Computed values

[DFT-r2SCAN] tetragonal Rb4Hf4Ge3O16(001) surface (space group P-4): surface energy = 0.52 J/m2